Computed values

[r2SCAN+rVV10] arsenic dioxide [P2₁/m, no. 11]: electron mass (along b) = 0.35 m_e, electron mass (at 3° from [10−1]) = 1.7 m_e, electron mass (at 5° from [101]) = 2.3 m_e
[r2SCAN+U] NaCeCu₂F₈ [I422, no. 97]: electron mass (in the ab plane) = 14 m_e, electron mass (along c) = 3.8 m_e
[r2SCAN+rVV10] Sr4AsI5 [C2/m]: electron mass (along b) = 0.43 m_e, electron mass (at 11° from c) = 0.53 m_e, electron mass (at 11° from the normal to the bc plane) = 0.72 m_e
[r2SCAN+U] NaVO(AsO4) [P21/c]: electron mass (along c) = 1.3 m_e